compound  symmetry  case  method  remark  result
InGaZnO4  P2/m  Pt on Ga's site, with its cations ordered, in its lowest form at each charge  r²SCAN  the supercell may bias an open shell's anisotropy; not checked against measurements  slope of the formation energy with tensile biaxial strain in the (001) plane (charge 0) -99 meV/%; slope of the formation energy with tensile strain under uniaxial stress along [100] (charge 0) 34 meV/%
monoclinic hafnium(IV) oxide  P2_1/c, monoclinic  N in an interstitial position, in its lowest form at each charge  DD-r2SCAN  the supercell may bias an open shell's anisotropy; not checked against measurements  slope of the formation energy with tensile biaxial strain in the (001) plane (charge +2, Fermi level at the valence band top) -109 meV/%; slope of the formation energy with tensile strain under uniaxial stress along [100] (charge +2, Fermi level at the valence band top) 14 meV/%
α-aluminum(III) oxide  R-3c, rhombohedral  N substituting for O, in its lowest form at each charge  DD-r2SCAN  the supercell may bias an open shell's anisotropy; not checked against measurements  slope of the formation energy with tensile biaxial strain in the (001) plane (charge 0) -65 meV/%; slope of the formation energy with tensile strain under uniaxial stress along [100] (charge 0, minimum over orientations) -46 meV/%; slope of the formation energy with tensile strain under uniaxial stress along [100] (charge 0, maximum over orientations) -11 meV/%
hexagonal La2O3  P-3m1  vacancy of O next to interstitial H, in its lowest form at each charge  DD-r2SCAN  the supercell may bias an open shell's anisotropy; not checked against measurements  slope of the formation energy with tensile biaxial strain in the (001) plane (charge -3, Fermi level at the valence band top) -187 meV/%; slope of the formation energy with tensile strain under uniaxial stress along [100] (charge -3, Fermi level at the valence band top) -36 meV/%
rutile tin(IV) oxide  -  Cu substituting for Sn, in its lowest form at each charge  HSEsol  the spin is unsure; the supercell may bias an open shell's anisotropy; not checked against measurements  slope of the formation energy with tensile biaxial strain in the (001) plane (charge 0) 72 meV/%; slope of the formation energy with tensile strain under uniaxial stress along [100] (charge 0) 14 meV/%
rutile germanium(IV) oxide  -  Ni substituting for Ge, in its lowest form at each charge  HSE  the supercell may bias an open shell's anisotropy; not checked against measurements  slope of the formation energy with tensile biaxial strain in the (001) plane (charge -1, Fermi level at the valence band top) -88 meV/%; slope of the formation energy with tensile strain under uniaxial stress along [100] (charge -1, Fermi level at the valence band top) -24 meV/%
hafnium zirconate  Pc, monoclinic  complex formed by an O vacancy and Al substituting for Hf, an ordered alloy, in its lowest form at each charge  HSE  the supercell may bias an open shell's anisotropy; not checked against measurements  slope of the formation energy with tensile biaxial strain in the (001) plane (charge 0) 75 meV/%; slope of the formation energy with tensile strain under uniaxial stress along [100] (charge 0) 5 meV/%
α-quartz SiO2  P3221  interstitial O next to interstitial O, in its lowest form at each charge  r²SCAN  the supercell may bias an open shell's anisotropy; not checked against measurements  slope of the formation energy with tensile biaxial strain in the (001) plane (charge -1, Fermi level at the valence band top) -187 meV/%; slope of the formation energy with tensile strain under uniaxial stress along [100] (charge -1, Fermi level at the valence band top, minimum over orientations) -118 meV/%; slope of the formation energy with tensile strain under uniaxial stress along [100] (charge -1, Fermi level at the valence band top, maximum over orientations) -57 meV/%
beta-gallium sesquioxide  -  Rh substituting for Ga, in its lowest form at each charge  HSE  the supercell may bias an open shell's anisotropy; not checked against measurements  slope of the formation energy with tensile biaxial strain in the (001) plane (charge +2, Fermi level at the valence band top) -24 meV/%; slope of the formation energy with tensile strain under uniaxial stress along [100] (charge +2, Fermi level at the valence band top) 15 meV/%
baddeleyite (zirconium(IV) oxide)  -  Fe substituting for Zr, in its lowest form at each charge  DD-r2SCAN  the spin is unsure; the supercell may bias an open shell's anisotropy; not checked against measurements  slope of the formation energy with tensile biaxial strain in the (001) plane (charge 0) 124 meV/%; slope of the formation energy with tensile strain under uniaxial stress along [100] (charge 0) 14 meV/%
sinoite (disilicon dinitride oxide)  -  O vacancy, in its lowest form at each charge  DD-r2SCAN  the supercell may bias an open shell's anisotropy; not checked against measurements  slope of the formation energy with tensile biaxial strain in the (001) plane (charge -1, Fermi level at the valence band top) 169 meV/%; slope of the formation energy with tensile strain under uniaxial stress along [100] (charge -1, Fermi level at the valence band top) 135 meV/%
periclase (magnesium monoxide)  -  Fe substituting for Mg, in its lowest form at each charge  r²SCAN  the supercell may bias an open shell's anisotropy; not checked against measurements  slope of the formation energy with tensile biaxial strain in the (001) plane (charge -1, Fermi level at the valence band top) -68 meV/%; slope of the formation energy with tensile strain under uniaxial stress along [110] (charge -1, Fermi level at the valence band top) -32 meV/%
β-Si3N4  P63/m  Os on Si's site, in its lowest form at each charge  r²SCAN  the supercell may bias an open shell's anisotropy; not checked against measurements  slope of the formation energy with tensile biaxial strain in the (001) plane (charge +1, Fermi level at the valence band top) -134 meV/%; slope of the formation energy with tensile strain under uniaxial stress along [100] (charge +1, Fermi level at the valence band top, minimum over orientations) -84 meV/%; slope of the formation energy with tensile strain under uniaxial stress along [100] (charge +1, Fermi level at the valence band top, maximum over orientations) 18 meV/%
bixbyite yttrium sesquioxide  -  O vacancy, in its lowest form at each charge  HSE  the supercell may bias an open shell's anisotropy; not checked against measurements  slope of the formation energy with tensile biaxial strain in the (001) plane (charge +1, Fermi level at the valence band top, minimum over orientations) -11 meV/%; slope of the formation energy with tensile biaxial strain in the (001) plane (charge +1, Fermi level at the valence band top, maximum over orientations) -8 meV/%; slope of the formation energy with tensile strain under uniaxial stress along [110] (charge +1, Fermi level at the valence band top, minimum over orientations) -14 meV/%; slope of the formation energy with tensile strain under uniaxial stress along [110] (charge +1, Fermi level at the valence band top, maximum over orientations) 8 meV/%
zircon-type hafnium(IV) silicate  -  complex formed by an O vacancy and B substituting for Si, in its lowest form at each charge  HSEsol  the supercell may bias an open shell's anisotropy; not checked against measurements  slope of the formation energy with tensile biaxial strain in the (001) plane (charge +2, Fermi level at the valence band top) 14 meV/%; slope of the formation energy with tensile strain under uniaxial stress along [100] (charge +2, Fermi level at the valence band top, minimum over orientations) -62 meV/%; slope of the formation energy with tensile strain under uniaxial stress along [100] (charge +2, Fermi level at the valence band top, maximum over orientations) 76 meV/%